Within r²SCAN+D3(BJ), Ti4S5Te3 in P3m1 (on the lattice of Sn4S5Te3) (remark: without LO-TO splitting) is found to have a highest Γ-point phonon frequency of 308 cm^-1. In₅NP₂As₂ in R3m (at 1 GPa) was studied in DFT-LDA, where its atomic volume equals 23.6 Å^3/atom.